Simulation summary

Q: What does r2SCAN meta-GGA give for AuCd-type NbPt (+0.8% axial strain in the [001] direction)?
A: The first-shell Pt bond distance (max.) is 2.917 Å and the mean transverse strain ε_trans is -0.212 %.